DFT results

rVV10 run on molybdenum monophosphide (MoP) (space group P6̄m2) finished: N(E) within ~0.2 eV of E_F = 0.431 states/eV per atom, mean carrier speed at the Fermi energy = 5.731 10⁵ m/s